DFT results

PBEsol gives a Ta substitutional on Mg in magnesium cyanamide (R-3m) (1/16 substitution) a net spin moment of the cell of 3.001 μB and a largest spin moment on one atom of 1.603 μB.

r²SCAN predicts that a Mg substitutional on Ag in orthorhombic AgCNS (Pnnm) (1/8 substitution) has a net spin moment of the cell of 1 μB and a largest spin moment on one atom of 0.141 μB.

r²SCAN predicts that a neutral Ga interstitial in TiMnGaC (P63mc) (supercell size: 32 atoms) (remark: doubtful) has a net spin moment of the cell of 20.96 μB.

PBEsol predicts that a neutral I vacancy in Cs2ZrBr5I (I4mm) (36-atom cell) has a net spin moment of the cell of 1 μB and a largest spin moment on one atom of 0.192 μB.

LDA gives a Co substitutional on In (next to 1 Ga and 3 S) in InGaSSe (R3m) (dopant: Co, 12.5%) a net spin moment of the cell of 2.018 μB and a largest spin moment on one atom of 1.853 μB.

PBEsol gives a neutral missing vanadium atom in RbVN2 (Fd-3m) (supercell size: 32 atoms) (remark: doubtful) a net spin moment of the cell of 0.331 μB and a largest spin moment on one atom of 0.037 μB.

LDA+U gives a neutral Ti-on-Na antisite defect in sodium hexafluorotitanate (P-31m) (supercell size: 27 atoms) a net spin moment of the cell of 3 μB and a largest spin moment on one atom of 0.927 μB.

r²SCAN predicts that a Cu substitutional on Ni in Pt5NiP (P4/mmm) (1/4 substitution) (remark: doubtful: the cells may be in different spin or electronic states, so their differences needn't come from the stated change) has a net spin moment of the cell of 5.599 μB.